DFT results

* rhombohedral molybdenum disulfide, As at an interstitial site, under the most favourable growth conditions for the dopant, Δμ_As = 0 eV relative to the elemental phase: r2SCAN+rVV10 with HSE06 band edges (remark: a lower state may be missing; the defect may not keep this charge in a larger cell; not checked against measurements) formation energy (charge -2, Fermi level at VBM) 6.79 eV
* cristobalite-like germanium diselenide (#122), Si atom occupying a Ge lattice site, growth conditions chosen to minimise the dopant's formation energy, chemical potentials of -1.5 eV (Si) and -0.9 eV (Ge) referenced to the elements: r2SCAN+rVV10 with HSE06 band edges (remark: not checked against measurements) formation energy (charge 0, Fermi level at VBM) -0.01 eV, midgap formation energy -0.01 eV
* C (carbon) (#227), substitutional Zn impurity, growth conditions chosen to minimise the dopant's formation energy, chemical potentials of 0 eV (Zn) and 0.12 eV (C) referenced to the elements: r2SCAN with HSE06 band edges (remark: not converged with the cell's size; not checked against measurements) formation energy (charge +2, Fermi level at VBM) 8.84 eV, formation energy (charge +1, Fermi level at VBM) 8.82 eV, formation energy (charge 0, Fermi level at VBM) 9.98 eV, formation energy (charge -1, Fermi level at VBM) 12.08 eV, midgap formation energy 9.43 eV
* YAG (Y3Al5O12) (Ia-3d), As on O's site, in the growth that favours it most, with chemical potentials relative to the elements of 0 eV for As and -4.3 eV for O: r2SCAN with HSE06 band edges (remark: not checked against measurements) formation energy (charge +2, Fermi level at VBM) -0.51 eV, formation energy (charge +1, Fermi level at VBM) 2.18 eV, formation energy (charge 0, Fermi level at VBM) 5.75 eV, formation energy (charge -1, Fermi level at VBM) 9.79 eV, midgap formation energy 5.31 eV
* ordered PbZr<sub>0.5</sub>Ti<sub>0.5</sub>O<sub>3</sub> (#160), Mo atom occupying a Zr lattice site, growth conditions chosen to minimise the dopant's formation energy, chemical potentials of -1.9 eV (Mo) and -6.26 eV (Zr) referenced to the elements: r2SCAN with HSE06 band edges (remark: not checked against measurements) formation energy (charge +2, Fermi level at VBM) -4.18 eV, formation energy (charge +1, Fermi level at VBM) -1.75 eV, formation energy (charge 0, Fermi level at VBM) 0.87 eV, formation energy (charge -1, Fermi level at VBM) 3.52 eV, midgap formation energy -0.30 eV
* zinc-blende aluminum phosphide (#216), Zr atom occupying an Al lattice site, growth conditions chosen to minimise the dopant's formation energy, chemical potentials of -1.75 eV (Zr) and -0.12 eV (Al) referenced to the elements: r2SCAN with HSE06 band edges + a polaron self-interaction correction (remark: not checked against measurements) formation energy (charge 0, Fermi level at VBM) 2.65 eV
* bixbyite indium oxide (#206), P at an interstitial site, under the most favourable growth conditions for the dopant, Δμ_P = -1.35 eV relative to the elemental phase: r2SCAN with HSE06 band edges (remark: a lower state may be missing; an unsure finite-size correction; not checked against measurements) formation energy (charge +5, Fermi level at VBM) -7.86 eV, formation energy (charge +4, Fermi level at VBM) -5.78 eV, formation energy (charge +3, Fermi level at VBM) -3.84 eV, midgap formation energy -1.35 eV
* anatase titanium dioxide (#141), Cu atom occupying a Ti lattice site, growth conditions chosen to minimise the dopant's formation energy, chemical potentials of -0.47 eV (Cu) and -7.8 eV (Ti) referenced to the elements: r2SCAN with HSE06 band edges (remark: not converged with the cell's size; not checked against measurements) formation energy (charge -3, Fermi level at VBM) 9.26 eV
* cubic SrTiO3 (Pm-3m), Ta on Sr's site, in the growth that favours it most, with chemical potentials relative to the elements of -0.55 eV for Ta and -2.83 eV for Sr: r2SCAN with HSE06 band edges + a hydrogenic model with r2SCAN's band mass (remark: not checked against measurements) formation energy (charge +2, Fermi level at VBM) -4.49 eV, formation energy (charge +1, Fermi level at VBM) -1.16 eV, formation energy (charge 0, Fermi level at VBM) 2.17 eV
* CdI2-type hafnium disulfide, Y atom occupying a Hf lattice site, growth conditions chosen to minimise the dopant's formation energy, chemical potentials of -5.89 eV (Y) and -5.1 eV (Hf) referenced to the elements: r2SCAN+rVV10 with HSE06 band edges + a hydrogenic model with r2SCAN's band mass (remark: not checked against measurements) formation energy (charge 0, Fermi level at VBM) 1.57 eV
* ordered Hf<sub>0.5</sub>Zr<sub>0.5</sub>O<sub>2</sub> (#65), W at an interstitial site, under the most favourable growth conditions for the dopant, Δμ_W = 0 eV relative to the elemental phase: r2SCAN with HSE06 band edges (remark: a lower state may be missing; an unsure finite-size correction; not checked against measurements) formation energy (charge +6, Fermi level at VBM) -12.75 eV, formation energy (charge +5, Fermi level at VBM) -10.48 eV, formation energy (charge +4, Fermi level at VBM) -8.03 eV, midgap formation energy 2.57 eV
* monoclinic ZrO2 (P21/c), interstitial P, with the pure elements as reservoirs: HSE06 (remark: a lower state may be missing; an unsure finite-size correction; not checked against measurements) formation energy (charge +5, Fermi level at VBM) -10.89 eV
* 2H-tungsten diselenide (#194), Fe at an interstitial site, under the most favourable growth conditions for the dopant, Δμ_Fe = 0 eV relative to the elemental phase: r2SCAN+rVV10 with HSE06 band edges (remark: a lower state may be missing; the defect may not keep this charge in a larger cell; not checked against measurements) formation energy (charge -2, Fermi level at VBM) 5.77 eV
* alpha-Si3N4 (P31c), Se on N's site, on the 6c site with 3 Si neighbours at a mean 1.73 Å, in the growth that favours it most, with chemical potentials relative to the elements of -0.77 eV for Se and -2.23 eV for N: r2SCAN with HSE06 band edges (remark: not converged with the cell's size; an unsure finite-size correction; not checked against measurements) formation energy (charge -3, Fermi level at VBM) 19.66 eV, formation energy (charge -4, Fermi level at VBM) 25.94 eV, formation energy (charge -5, Fermi level at VBM) 32.61 eV
* zinc-blende AlAs (F-43m), interstitial W, in the growth that favours it most, with chemical potentials relative to the elements of 0 eV for W: r2SCAN with HSE06 band edges (remark: a lower state may be missing; an unsure finite-size correction; not checked against measurements) formation energy (charge +3, Fermi level at VBM) 2.59 eV
* magnesium aluminate spinel (#227), Fe atom occupying an Al lattice site, growth conditions chosen to minimise the dopant's formation energy, chemical potentials of -0.04 eV (Fe) and -4.13 eV (Al) referenced to the elements: r2SCAN with HSE06 band edges (remark: not checked against measurements) formation energy (charge +2, Fermi level at VBM) -2.73 eV, formation energy (charge +1, Fermi level at VBM) -1.74 eV, formation energy (charge 0, Fermi level at VBM) 0.43 eV, formation energy (charge -1, Fermi level at VBM) 5.05 eV, formation energy (charge -2, Fermi level at VBM) 12.32 eV, midgap formation energy 0.43 eV